Compound	Case	Functional	Remark	Upper limit of log10 k∞ (k∞ in s⁻¹) at 200 °C	Upper limit of log10 k∞ (k∞ in s⁻¹) at 300 °C	Upper limit of log10 k∞ (k∞ in s⁻¹) at 400 °C
the gas-phase reaction CuCl(PMe3) → CuCl + PMe3	-	a collision-limit estimate on ωB97M-V//PBE0-D3(BJ)	not checked against measurements; unsure, as CCSD(T) disagrees	-5.3	-1.3	1.5
gas-phase reaction [Cd(OiPr)2]2 → 2 Cd(OiPr)2	-	a collision-limit estimate on r²SCAN-D4//PBE0-D3(BJ)	not checked against measurements	3.1	6.1	8.1
gas-phase reaction AsH2 → AsH + H	-	a collision-limit estimate on ωB97M-V//PBE0-D3(BJ)	not checked against measurements	-16.2	-10.7	-6.7
gas-phase reaction PI2 → PI + I	-	a collision-limit estimate on CCSD(T)//PBE0-D3(BJ)	not checked against measurements	-5.4	-1.7	0.8
gas-phase reaction GeHEt3 → GeHEt2 + Et	-	a collision-limit estimate on r²SCAN-D4//PBE0-D3(BJ)	not checked against measurements	-11.2	-5.6	-1.7
gas-phase reaction InF3(NH3) → InF3 + NH3	-	a collision-limit estimate on ωB97M-V//PBE0-D3(BJ)	not checked against measurements	1.7	4.3	6.2
gas-phase reaction WCl5 → WCl4 + Cl	-	a collision-limit estimate on r²SCAN-D4//PBE0-D3(BJ)	not checked against measurements; spin-orbit coupling is treated only roughly	-14.1	-8.8	-5.0
gas-phase reaction Ta(OH)5 → Ta(OH)4 + OH	-	a collision-limit estimate on ωB97M-V//PBE0-D3(BJ)	not checked against measurements	-32.8	-23.9	-17.6
the gas-phase reaction Zn(GeH3)Cl → ZnCl + GeH3	-	a collision-limit estimate on ωB97M-V//PBE0-D3(BJ)	not checked against measurements	-13.8	-8.3	-4.4
the gas-phase reaction SiMe3(NEtMe) → SiMe3 + NEtMe	-	a collision-limit estimate on ωB97M-V//PBE0-D3(BJ)	not checked against measurements	-24.4	-16.7	-11.3
gas-phase reaction PdMe2(PMe3)2 → PdMe2(PMe3) + PMe3	-	a collision-limit estimate on ωB97M-V//PBE0-D3(BJ)	not checked against measurements	4.6	7.3	9.1
gas-phase reaction ScBr3 → ScBr2 + Br	-	a collision-limit estimate on r²SCAN-D4//PBE0-D3(BJ)	not checked against measurements	-31.0	-22.6	-16.7
gas-phase reaction Zn(OH)2 → Zn(OH) + OH	-	a collision-limit estimate on PBE0-D3(BJ)	not checked against measurements	-26.1	-18.5	-13.2
gas-phase reaction [ScMe3]2 → 2 ScMe3	-	a collision-limit estimate on CCSD(T)//PBE0-D3(BJ)	not checked against measurements	-5.7	-1.1	2.0
gas-phase reaction WCl2(OiPr)4 → WCl2(OiPr)3 + OiPr	-	a collision-limit estimate on PBE0-D3(BJ)	not checked against measurements	-13.3	-7.4	-3.2
gas-phase reaction Ti(NHtBu)4 → Ti(NHtBu)3 + NHtBu	-	a collision-limit estimate on PBE0-D3(BJ)	not checked against measurements	-15.3	-9.0	-4.6
gas-phase reaction InMe2(iPr) → InMe2 + iPr	-	a collision-limit estimate on r²SCAN-D4//PBE0-D3(BJ)	not checked against measurements	-2.3	1.4	4.0
gas-phase reaction SiH2F2 → SiH2F + F	-	a collision-limit estimate on r²SCAN-D4//PBE0-D3(BJ)	not checked against measurements	-53.6	-41.2	-32.4
gas-phase reaction GaMe2(hmds) → GaMe2 + hmds	hmds: bis(trimethylsilyl)amido	a collision-limit estimate on PBE0-D3(BJ)	not checked against measurements	-22.1	-14.7	-9.5
the gas-phase reaction Ge(CH2Ph)Cl3 → GeCl3 + CH2Ph	-	a collision-limit estimate on PBE0-D3(BJ)	not checked against measurements	-9.5	-4.4	-0.7
gas-phase reaction CaBr2 → CaBr + Br	-	a collision-limit estimate on ωB97M(2)//PBE0-D3(BJ)	not checked against measurements	-29.6	-21.5	-15.9
gas-phase reaction Cr(CO)5(PH3) → Cr(CO)4(PH3) + CO	-	a collision-limit estimate on ωB97M-V//PBE0-D3(BJ)	not checked against measurements	1.0	4.1	6.3
gas-phase reaction VI2 → VI + I	-	a collision-limit estimate on r²SCAN-D4//PBE0-D3(BJ)	not checked against measurements	-18.5	-12.3	-8.0
gas-phase reaction AlMe2(StBu) → AlMe2 + StBu	-	a collision-limit estimate on r²SCAN-D4//PBE0-D3(BJ)	not checked against measurements	-22.0	-14.8	-9.8